Computed values

| compound | system | functional | remark | segregation energy from a substitutional site in bulk NiSi (negative if bound) (most stable site) [eV] |
|---|---|---|---|---|
| Cl substituting for Si at the (110) twin boundary in MnP-type NiSi | one solute atom per 0.68 nm² | DFT-PBEsol | not checked against measurements | -0.41 |